Simulation summary

With vdW-DF2, we obtain for Bi_As in Cu₃As₂O₈ [P1̄] (1 in 4) (remark: not the ground state; doubtful: the moment doesn't fit the electron count, so bands are partly filled on this k-mesh) a net spin magnetisation per cell of 0.931 μB and a largest local spin magnetic moment μ_spin of 0.517 μB.
Calculations on Au_Ca in davemaoite (CaSiO₃) [Pm3̄m] (1 in 8) with TPSS yield a net spin magnetisation per cell of 0.999 μB and a largest local spin magnetic moment μ_spin of 0.352 μB.
Calculations on Cd substituting for In (site 3 of 4) in In2AlPSb2 [P3m1] (1 in 16) with HSE06 hybrid DFT (remark: doubtful) yield a net spin magnetisation per cell of 0.000 μB and a largest local spin magnetic moment μ_spin of 0.000 μB.
With PBEsol+SOC, we obtain for Cu substituting for Si in thortveitite (Sc2Si2O7) [C2/m] (16.7% Cu) a net spin magnetisation per cell of 2.993 μB, a largest local spin magnetic moment μ_spin of 1.038 μB and a largest orbital moment magnitude on any atom of 0.087 μB.
With r2SCAN meta-GGA, we obtain for As_S in Zn₃Be₂SSe₄ [I4̄m2] (1 in 5) a net spin magnetisation per cell of 1 μB and a largest local spin magnetic moment μ_spin of 0.294 μB.
Calculations on Cr_Al in AlTa₂C MAX phase [P6₃/mmc] (1 in 8) with DFT (PBEsol) (remark: doubtful) yield a net spin magnetisation per cell of 2.397 μB.
Calculations on a neutral Tl vacancy in Na2TlInS4 [P2/m] (32-atom cell) with PBEsol+SOC yield a net spin magnetisation per cell of 2.994 μB, a largest local spin magnetic moment μ_spin of 0.226 μB and a largest orbital moment magnitude on any atom of 0.008 μB.
With r2SCAN meta-GGA, we obtain for Sb substituting for Cd (site 5 of 5) in Cd5Zn3S6Te2 [R3m] (1 in 15) a net spin magnetisation per cell of 1 μB and a largest local spin magnetic moment μ_spin of 0.324 μB.
With r2SCAN meta-GGA, we obtain for Ta_Cu in delafossite AlCuO₂ [R3̄m] (25% Ta) a net spin magnetisation per cell of 1.969 μB.
Calculations on C substituting for N (next to 4 Sc) in ScAlN2 [R3m] (1 in 16) with OFR2 yield a net spin magnetisation per cell of 0.999 μB and a largest local spin magnetic moment μ_spin of 0.352 μB.
Calculations on N substituting for O in PuO2 [Fm-3m] (1 in 16) with HSE06 hybrid DFT yield a net spin magnetisation per cell of 31 μB.
With r2SCAN meta-GGA, we obtain for V_Zn× (site 1 of 3) in magnesium cadmium zinc oxide Mg₃CdZn₃O₇ [Cm] (28-atom cell) a net spin magnetisation per cell of 2 μB and a largest local spin magnetic moment μ_spin of 0.454 μB.
Calculations on V_Cs× in CsB₃H₃ [Fm3̄m] (28-atom cell) with WC yield a net spin magnetisation per cell of 1 μB and a largest local spin magnetic moment μ_spin of 0.033 μB.
Calculations on Ta substituting for In in wurtzite InAs [P63mc] (4.17% Ta) with r2SCAN meta-GGA (remark: doubtful: the moment doesn't fit the electron count, so bands are partly filled on this k-mesh) yield a net spin magnetisation per cell of 1.75 μB and a largest local spin magnetic moment μ_spin of 0.943 μB.
Calculations on Vac_F× (site 1 of 2) in barium indium vanadium fluoride BaInVF₆ [P3m1] (27-atom cell) with DFT (PBEsol) yield a net spin magnetisation per cell of 7 μB and a largest local spin magnetic moment μ_spin of 1.855 μB.
With DFT (PBEsol), we obtain for Cd_Al in orthorhombic AlGdO₃ (1 in 8) (remark: doubtful) a net spin magnetisation per cell of 57 μB.
Calculations on Cuᵢ× in ruthenium gallium fluoride RuGaF₆ [R3̄] (32-atom cell) with DFT (PBEsol) yield a net spin magnetisation per cell of 3 μB and a largest local spin magnetic moment μ_spin of 0.512 μB.
Calculations on V_P× (site 2 of 4) in gallium aluminum phosphide GaAl₅P₆ [R3] (48-atom cell) with WC yield a net spin magnetisation per cell of 1 μB and a largest local spin magnetic moment μ_spin of 0.128 μB.
With HSE12, we obtain for Ti_Pt in 1T-PtTe₂ (16.7% Ti) (remark: doubtful: the run may have ended in a false, metastable or unconverged electronic or spin state) a net spin magnetisation per cell of 0.001 μB and a largest local spin magnetic moment μ_spin of 0.018 μB.
With DFT-LDA, we obtain for Se_Br in Y₂O₂BrI [P4mm] (1 in 4) a net spin magnetisation per cell of 0.998 μB.
With HSE06 hybrid DFT, we obtain for C_N (site 7 of 8) in titanium chromium nitride Ti₅Cr₃N₈ [P4mm] (12.5% C) a net spin magnetisation per cell of 7.183 μB and a largest local spin magnetic moment μ_spin of 2.434 μB.
With r2SCAN+D3(BJ), we obtain for V_Se× in a sheet of Hf₅S₈Se₂ (30-atom cell) (remark: doubtful: the moment doesn't fit the electron count, so bands are partly filled on this k-mesh) a net spin magnetisation per cell of 0.667 μB and a largest local spin magnetic moment μ_spin of 0.197 μB.
Calculations on Ge substituting for V (site 1 of 2) in monoclinic InVO4 [C2/m] (1 in 4) with DFT (PBEsol) yield a net spin magnetisation per cell of 1 μB and a largest local spin magnetic moment μ_spin of 0.302 μB.
Calculations on Sb substituting for Cd (next to 4 Te) in Cd4STe3 [Pmm2] (1 in 16) with DFT (PBEsol) (remark: doubtful) yield a net spin magnetisation per cell of 0.250 μB and a largest local spin magnetic moment μ_spin of 0.082 μB.
Calculations on Ge_Al in potassium aluminum oxide K₃AlO₃ [C2/m] (1 in 4) with HLE17 yield a net spin magnetisation per cell of 1 μB and a largest local spin magnetic moment μ_spin of 0.206 μB.
Calculations on vanadium incorporated on the Mg sublattice in periclase (MgO) (1 in 27) with r2SCAN meta-GGA yield a net spin magnetisation per cell of 3 μB and a largest local spin magnetic moment μ_spin of 2.366 μB.
Calculations on Ni_Ge in MgGeP₂ [I4̄2d] (1 in 8) with BEEF-vdW yield a net spin magnetisation per cell of 1.997 μB and a largest local spin magnetic moment μ_spin of 0.722 μB.
With MS-PBEl, we obtain for Sb substituting for Te (site 5 of 6) in MgCd4ZnTe6 [P3m1] (16.7% Sb) (remark: doubtful) a net spin magnetisation per cell of 0.179 μB and a largest local spin magnetic moment μ_spin of 0.059 μB.
Calculations on Mg_Li (7-fold site) in lithium cerium antimonide Li₃CeSb₂ [P3̄m1] (1 in 27) with HSE06 hybrid DFT (remark: doubtful) yield a net spin magnetisation per cell of 10 μB.
With r2SCAN meta-GGA, we obtain for Sb_Te (next to 3 Hg and 1 Zn) in Zn₂Hg₂S₃Te [Pm] (1 in 4) (remark: doubtful) a net spin magnetisation per cell of 0.111 μB and a largest local spin magnetic moment μ_spin of 0.024 μB.
With HISS, we obtain for V_In× in ruthenium indium bismuth oxide RuIn₂BiO₈ [Cmmm] (24-atom cell) a net spin magnetisation per cell of 1 μB and a largest local spin magnetic moment μ_spin of 1.157 μB.
With DFT (PBEsol), we obtain for a neutral Se vacancy in Na3NbSe4 [I-43m] (32-atom cell) a net spin magnetisation per cell of 2 μB and a largest local spin magnetic moment μ_spin of 0.893 μB.